Simulation summary

Crystal, Symmetry, System, Theory, Remark, Binding energy (positive if they attract) [eV]
Ru, "P63/mmc, No. 194", "Si_Ru-H_i pair, supercell of 96 sites, pair distance 3.30 Å, 3 shared host neighbours, H with 6 neighbouring Ru", r²SCAN, not checked against measurements, 0.042
RuAl, "Pm-3m, No. 221", "H_i-O_i defect pair, CsCl prototype, 108-site cell, d = 2.42 Å, non-overlapping host neighbour shells, H neighbours: 2 Ru + 2 Al, O neighbours: 2 Al + 2 Ru", RPBE on rescaled r2SCAN geometries, not checked against measurements, -0.196